First-principles data

L12 Pb3Na was studied in vdW-DF-cx, where its wavenumber of the lowest-lying optical phonon at the Brillouin zone centre (negative if imaginary) equals 48.43 1/cm.